1. α-cristobalite SiO<sub>2</sub>(101) with a single-silanol surface concentration of 4.9 × 10¹⁴ cm⁻², reaction Al-O-H* + Zr(NMe2)4 → Al-O-Zr(NMe2)3* + HNMe2 (next cycle's ligand exchange; following O-H* + AlMe3 → O-AlMe2* + CH4 and then O-AlMe2* + H2O → O-AlMe(OH)* + CH4 and then O-AlMe(OH)* + H2O → O-Al(OH)2* + CH4; the grafted Al is bonded to one O and one OH of the surface), 1.63 nm² cell: r²SCAN+rVV10 (remark: other bonds change too; the starting surface has a lower form) H-N distance at the transition state (a bond that the reaction forms) 1.50 Å, Zr-O distance at the transition state (a bond that the reaction forms) 2.18 Å, O-H distance at the transition state (a bond that the reaction breaks) 1.10 Å, Zr-N distance at the transition state (a bond that the reaction breaks) 2.20 Å, lower bound on the transition state's imaginary frequency 601 cm-1